Computed values

- HfO₂(-111) (monoclinic, hydroxylated, terminal OH 2.3/nm², bridging OH 2.3/nm²), band of the bend of CH bonded to two C (the 4th highest in wavenumber of 9 such; 2 modes per cell) at the reacting site after the step OH* + aniline → NHPh* + H2O, cell area 1.3 nm²: PBEsol (remark: such values missed their lab check in r2SCAN+rVV10; the product may have lower forms) mean harmonic wavenumber weighted by IR intensity 1139 cm^-1
- amorphous TiO2 with 4.1 OH per nm², carrying the product of O-H* + Ru(tmm)(CO)3 → O-Ru(CO)3(tmm·H)*, reaction Ru(CO)3(tmm·H)* + H2 → RuH(CO)3* + tmm·H2, 1.46 nm² cell: r2SCAN+rVV10 (remark: not checked against measurements; one patch of a glass that a learned potential made) activation barrier from the adsorbed state 1.34 eV, TS energy relative to separated reactants 1.23 eV, energy of the adsorbed products relative to the separated reactants -0.77 eV, reaction energy including product desorption, relative to the separated reactants 0.86 eV, overall reaction energy, separated reactants to separated products (annealed surface) 0.28 eV, ΔE_des (gaseous product) 1.63 eV
- gas-phase reaction InMe2(vinyl) → InMe2 + vinyl: a collision-limit estimate on ωB97M(2)//PBE0-D3(BJ) (remark: not checked against measurements) log10(k∞,max/s⁻¹) at 200 °C -14.9, log10(k∞,max/s⁻¹) at 300 °C -9.0, log10(k∞,max/s⁻¹) at 400 °C -4.9
- reaction CCHCHCCHC* → CHCCHCHC* + C* on Rh(111) precovered with 4.0 CO per nm², surface cell area 1.01 nm²: rev-vdW-DF2 (remark: not checked against measurements) reaction energy with each species adsorbed separately 0.22 eV
- otherwise clean Si(001)-2×1, reaction SiHCl2* → SiCl2* + H* (decomposition of an adsorbed fragment; the group's H moves to a surface Si atom that is three or more bonds from its site, and its Si atom bonds to a surface Si atom that is two bonds from its site) at the two atoms of one dimer (Si-SiHCl2 and Si-H), 2.36 nm² cell: RPBE//r2SCAN+rVV10 (remark: not checked against measurements) energy of reaction -0.71 eV
- F⁻-mediated aqueous Si–N bond hydrolysis in the Si(NHSiH₃)₂F-NHSiH₃ cluster model of SiN_x, explicit solvation by 3 further H2O, 1 mol dm⁻³ etchant, by an associative mechanism: ωB97M-V/C-PCM//B3LYP-D4 (remark: this method missed its lab check) relative Gibbs energy of the pre-reactive complex (25 °C, separated reactants as zero) 29.7 kJ mol⁻¹, ΔG_TS1 referenced to the separate reactants (Si–O bond making and H transfer, T = 25 °C) 62.7 kJ mol⁻¹, ΔG for forming the first intermediate, an adduct, from the separate reactants at 25 °C 42.4 kJ mol⁻¹, Gibbs free energy of TS2 (2 H transfers) relative to the separated reactants at 25 °C 61.1 kJ mol⁻¹, second-intermediate free energy referenced to the free reactants (adduct, 25 °C) 25.9 kJ mol⁻¹, product-complex free energy at 25 °C, referenced to the free reactants -4.5 kJ mol⁻¹
- the gas-phase reaction Hf(CH3O)(MeCp)2(CH3) + cyclo[OSiH2OSiH2] → Hf(OSiH2OSiH2OCH3)(MeCp)2(CH3), second reactant: a molecular model of a siloxane ring of two Si; surface modeled: silica: r2SCAN-D4//ωB97X-D3(BJ) (remark: not checked against measurements) H(TS) − ΣH(isolated starting reactants) at 298 K for step 2 of 2 on the singlet path -89.9 kJ mol⁻¹
- reaction Zr(NH₂)₃(g) → Zr(NH₂)₂(g) + NH₂(g): r2SCAN-D4//ωB97X-D3(BJ) (remark: not checked against measurements; a ground state's spin is unsure) bond dissociation energy (BDE) at 0 K 4.40 eV
- an isolated pair of neutral Ge and Hg atoms, lowest electronic state found, relative to the separate atoms: scalar-relativistic ωB97M-V (remark: not checked against measurements) pair interaction energy at an interatomic distance of 0.35 Å 8835.4 eV, pair interaction energy at an interatomic distance of 0.4 Å 6073.9 eV, pair interaction energy at an interatomic distance of 0.45 Å 4293.6 eV, pair interaction energy at an interatomic distance of 0.5 Å 3071.4 eV, pair interaction energy at an interatomic distance of 0.6 Å 1615.4 eV, pair interaction energy at an interatomic distance of 0.7 Å 911.3 eV
- the aqueous reaction H3PO4 + In(OH)2(OIn(OH)2(H2O))(H2O) → P(O)(OH)2(OIn(OH)2(H2O)) + In(OH)3(H2O), undissociated molecules at 1 mol/L in pure water, no explicit solvent: r2SCAN-D4/SMD//B3LYP-D4 (remark: checked against only a few measurements) ΔG of reaction (25 °C) -7.9 kJ mol⁻¹
- rutile F₂Mg (P4₂/mnm, #136), Sn_{Mg} center: G₀W₀@r2SCAN + r2SCAN relaxation energies (remark: an unsure finite-size correction; a charge may not be stable; the host's gap may be too narrow; not converged with the cell's size; not checked against measurements) (2+/+) charge transition level above the VBM 6.00 eV
- aqueous cleavage of the Si-H bond of SiH-H on an edge of a ten-atom cage cut from silicon and capped with H, as on a (100) face (a cluster model of silicon) by water, direct mechanism in pure water, no adduct, 3 extra explicit H2O: ωB97M-V/SMD//B3LYP-D4 (remark: this method missed its lab check) effective activation Gibbs energy at 25 °C (maximum rise above the lowest preceding minimum, reactants included) 134.1 kJ mol⁻¹, log₁₀(k_TST/s⁻¹) per bond (pure H₂O, 25 °C) -10.7
- single gas-phase pair of neutral Se atoms, spin-polarized (unrestricted), lowest state found: scalar-relativistic Hartree-Fock (remark: unlike r2SCAN's) net number of unpaired electrons at 0.5 Å 4
- TiN(001)/a-HfO₂/TiN(001) MIM structure with 5.2 added oxygen atoms per nm², Hf atom (bonded to 7 O at 2.09 to 2.23 Å and 1 N at 2.66 Å; 2.6 Å into the amorphous HfO2 from the electrode's outer plane) in a stack: PBEsol ΔSCF on r2SCAN geometries (remark: atoms' shifts narrowly missed their lab check; one small model of the interface; the stack has a lower, rebuilt form; the oxide's binding energies are probably too high) Hf 4f core-level shift relative to the free HfF₄ molecule (solid BE from E_F, molecular BE from E_vac) -8.90 eV
- clean C54-TiSi₂(001), surface Ti atom (bonded to 6 Si, and to 2 F of the adsorbate; level with the adsorbate-free surface's top heavy atom) beside intact adsorbed MoF6, adsorbed at an areal density of 0.64/nm²: r2SCAN+rVV10 (remark: the thin slab distorts; the surface is metastable, as it has a lower form; partly dissociated, with a bond stretched by over 18%; at best metastable, as a reacted form is lower; a bond of the surface opens) smallest bond length d(Ti–Si) 2.58 angstrom, longest Ti–Si bond 2.89 angstrom, shortest surface–adsorbate Ti–F distance 1.98 angstrom, longest Ti–F bond length to the adsorbate 2.03 angstrom
- a 6-atom Ir cluster on α-cristobalite SiO2(101) with 2.4 OSiMe3 and 2.4 OH per nm², unreacted with the surface: HSE06+D3(BJ)//r2SCAN+rVV10 (remark: the same calculation in r2SCAN+rVV10 missed its lab check; may include a change of the surface itself; an atom lies within the surface; rests on an intact structure that is metastable against reacting with the surface; the flat form isn't level) energy of the heaped or upright form less the flat-lying form -1.03 eV